Computed values

| Compound | Case | Method | Remark | Zr 3d5/2 core-level shift with respect to the substrate line [eV] | Zr 3d5/2 CLS in the initial-state approximation, relative to the substrate peak [eV] | ΔBE_final(Zr 3d5/2) vs. substrate peak [eV] |
|---|---|---|---|---|---|---|
| hydroxylated monoclinic ZrO2(-111) surface (4.5 bridging OH/nm²) | surface Zr atom (bonded to 6 O, and to Cl of the adsorbate; 1.7 Å below the adsorbate-free surface's top heavy atom) beside reacted HfCp2Cl2 (split into C10H10ClHf (on O) and Cl (on Zr)), coverage 0.75 per nm² | r²SCAN ΔSCF on r²SCAN+rVV10 geometries | its lab check passed, but had no case like this; other products may be lower; less sure for a transition metal in a compound | 0.10 | 0.11 | -0.01 |